| crystal | case | method | remark | result |
|---|---|---|---|---|
| Cu(100) carrying one Cl per two surface atoms in fourfold hollows, c(2×2) ordered | Mo(CO)6 adsorbed, 1.01 nm² cell | RPBE//r2SCAN+rVV10 | not checked against measurements | molecular ΔE$_{ads}$ (negative for binding) 0.26 eV |
| bare W(110) surface | methoxo(methyl)bis(methylcyclopentadienyl)hafnium adsorbed on a full inhibitor layer of butanethiol (bound by BuSH → C4H9S* + ½ H2; 6.1 per nm²), less one molecule per cell,, 1.48 nm² cell, gas at 10 Pa | transition-state theory on rev-vdW-DF2//r2SCAN+rVV10 | not checked against measurements; the reference layer relaxed to a lower form; with estimated vibrations | base-10 logarithm of the equilibrium fractional coverage of the intact adsorbate at 250 °C, without reactions -9.7 |